| formula | space group | theory | bulk modulus B [GPa] |
|---|---|---|---|
| trigonal MgGeN2 | #156 | DFT (LDA) | 144 |